3R-MoS2 (space group R3m), two-dimensional (2D) nanosheet, 4 layers | HSE06@PBE (remark: doubtful) | electron affinity 4.1 eV; vs experimental value: MoS2 (P63/mmc): electron affinity = 4 eV
KSb2 (space group C2/m), (010) surface, 8.4 Å film | HSE06@PBE | electron affinity 3.4 eV